Simulation summary

- Ge-O bond cleavage in GeH₃-OH by HCl in aqueous solution, associative reaction path, 1 M etchant as a preformed complex, 3 added explicit waters: DLPNO-CCSD(T)/CBS//B3LYP-D4 plus ωB97M-V/SMD solvation (remark: this method missed its lab check) Gibbs energy barrier at 25 °C (largest rise from the reactants or any minimum reached first) 32.1 kJ/mol, log10 of the Eyring rate per bond in s⁻¹ (25 °C, 1 mol/L of preassociated etchant) 7.2